Calculated properties

HSE06 on r2SCAN geometries predicts that an In atom (with a share of the trapped electrons; neighbours O at 2.08, 2.12, 2.13 and 2.22 Å; nearest metal In at 2.88 Å; 3.37 Å from the defect) at interstitial H (charge -1; as a hydroxyl; nearest metals In at 2.5 Å, Ga at 2.5 Å, Ga at 2.6 Å, Zn at 2.6 Å and In at 3.1 Å) in low-density amorphous InGaZnO$_4$ (5.53 g/cm³) (remark: such values missed their lab check, which had only other elements; a learned potential made the glass; metals trap two of the electrons, and in HSE06 such forms are almost never as stable as charge +1; includes a lasting rearrangement of the glass) has a ¹¹⁵In quadrupolar coupling constant C_Q of -170 MHz and a η (EFG) of 0.51.